crystal, case, method, remark, result
α-cristobalite SiO2(101) with 4.9 single silanols per nm², "reaction O-SiMe3* + BCl3 → O-BCl2* + SiMe3Cl (inhibitor's displacement; following O-H* + SiMe3(NMe2) → O-SiMe3* + HNMe2; the grafted Si is bonded to one O of the surface), 1.63 nm² cell", ωB97M-V//r²SCAN+rVV10 with a CCSD(T) cluster correction, not checked against measurements, "adsorption energy before reaction (negative if bound) -0.64 eV; E(separated products) − E(separated reactants) -0.28 eV; reaction energy to the adsorbed product state, referenced to the separated reactants, before desorption -0.84 eV; energy cost of desorbing the gaseous product from the surface 0.56 eV"
Si(110) surface with each topmost Si atom bonded to one H atom, "etch step (*Si)(*SiH)SiF2 + H2O(g) → (*SiH)SiF2(OH) + *SiH (H2O breaking the Si-Si back bond; once the site has reacted with 1 HF), periodic slab with a lateral area of 1.25 nm²", r²SCAN+rVV10, not checked against measurements, reactant adsorption energy (negative if bound) -0.25 eV; E_rxn (product minus isolated reactants) -1.59 eV